Simulation summary

| Compound | Symmetry | System | Method | V/N [Å^3/atom] |
|---|---|---|---|---|
| ordered Sc₂Hf₀.₅Ti₀.₅Ir₃ | C2/m, no. 12 | (100) biaxial strain, ε = -0.5% | PBEsol | 16 |